{"compound": "the reaction CCH2CHC* → CCHCHC* + H* on Ir(111)", "method": "rev-vdW-DF2", "C-H separation at the saddle point for the dissociating bond [Å]": 1.47, "magnitude of the TS imaginary frequency with the slab atoms held fixed [cm⁻¹]": 719, "Bader charge on the adsorbate in the transition state (net) [e]": -0.62, "zero-point energy correction to the forward activation energy [eV]": -0.15}
{"compound": "surface step CH3C(O)2CHC(CH)O* + O* → CH3C(O)2CC(CH)O* + OH* on the (10-15) face of ruthenium", "method": "rev-vdW-DF2", "C-H separation at the saddle point for the dissociating bond [Å]": 1.59, "H···O distance in the TS geometry (bond making) [Å]": 1.13, "magnitude of the TS imaginary frequency with the slab atoms held fixed [cm⁻¹]": 829, "Bader charge on the adsorbate in the transition state (net) [e]": -2.42, "zero-point energy correction to the forward activation energy [eV]": -0.17}
{"compound": "reaction PhEt* + O* → cyclo[C(CHCH3)CHCHCHCHCH]* + OH* on Mo(321)", "system": "PhEt: ethylbenzene", "method": "rev-vdW-DF2", "C-H separation at the saddle point for the dissociating bond [Å]": 1.44, "H···O distance in the TS geometry (bond making) [Å]": 1.20, "magnitude of the TS imaginary frequency with the slab atoms held fixed [cm⁻¹]": 1302, "Bader charge on the adsorbate in the transition state (net) [e]": -1.92, "zero-point energy correction to the forward activation energy [eV]": -0.11}
{"compound": "surface step C2H4* + O* → CH2CH* + OH* on the (111) face of rhodium", "method": "rev-vdW-DF2", "C-H separation at the saddle point for the dissociating bond [Å]": 1.44, "H···O distance in the TS geometry (bond making) [Å]": 1.27, "magnitude of the TS imaginary frequency with the slab atoms held fixed [cm⁻¹]": 1650, "Bader charge on the adsorbate in the transition state (net) [e]": -0.79, "zero-point energy correction to the forward activation energy [eV]": -0.21}